| Formula | Case | Theory | Remark | Result |
|---|---|---|---|---|
| H–Ge(100)(2×1) with one Ge–H bond per dimer atom | band of the antisymmetric Mo-O stretch of O bonded to Mo (one mode per cell) at the reacting site after the step Ge-H* + MoO2Cl2 → Ge-MoO2Cl* + HCl, lateral cell size 1.3 nm² | r2SCAN+rVV10 | not checked against measurements; this method's intensities are noisy on Si and Ge, and weak ones by twofold or more; the product may have lower forms | infrared intensity I⊥ (per cell, field perpendicular to the surface plane) 11 km/mol |
| noncentrosymmetric orthorhombic Pca2₁ polymorph of ZrO2 | film orientation (111), 0% biaxial strain, lowest unconstrained path located for switching 32 formula units | r2SCAN+rVV10 | - | average volume per cation in the transition-state structure 33.99 Å^3; computed bandgap (at the transition state) 4.69 eV |
| amorphous phase of In-Ga-Zn-O with 1:1:4 cation stoichiometry | In atom (neighbours O at 2.09, 2.10, 2.11, 2.16 and 2.22 Å; nearest metal Zn at 2.98 Å; 4.83 Å from the defect) at an O vacancy (charge +1; the missing O was bonded to 1 Ga and 2 Zn; nearest metals Ga at 1.8 Å, Zn at 2.0 Å, Zn at 2.3 Å, Zn at 3.1 Å and Zn at 3.1 Å) | r2SCAN | a learned potential made the glass; this form is never the stable one in HSE06 | Ns↑ − Ns↓ in the atom's PAW sphere 0.004 electrons; p-projected spin density integrated over the atomic PAW sphere 0.002 electrons; d-projected spin population within the atomic PAW sphere 0.001 electrons |
| Ni(111): AlH(acac)* -> AlH* + acac* | acac: acetylacetonate | r2SCAN+rVV10//rev-vdW-DF2 | the same calculation in rev-vdW-DF2 missed its lab check; only an estimate, as no saddle converged; further bonds break past the saddle | Ea from the adsorbed reactant 1.91 eV |